At the DFT-PBEsol level, the (100) surface of PbSnSTe [Pmmn] (4.4 Å film) shows an E_vac − E_CBM of 3.6 eV.
At the HSE06@PBE level, a film with its surfaces parallel to the (11-20) planes of GaP (roughly 8 Å in thickness, outermost P sites occupied by N) shows an E_vac − E_CBM of 4.0 eV.